Calculated properties

Crystal, Symmetry, Functional, Remark, Result
CaLu2SbN, P4/mmm, r2SCAN meta-GGA, -, volume 20.9 Å3/atom
Mo2Ti3, R-3m, EAM (force field), without LO-TO splitting, ω_max(Γ) 299 1/cm